Simulation summary

[PBEsol] PdNi (P-6m2), +0.75% biaxial strain in the (10-10) plane: density of states within about 0.2 eV of the Fermi level = 1.958 states/eV per atom, mean Fermi velocity = 2.178 10⁵ m/s, spin polarisation near the Fermi level = -81.48 %, largest spin moment on one atom = 0.853 μB, energy relative to the unstrained cell = 1.312 meV/atom, mean in-plane stress, positive in tension = 2.163 GPa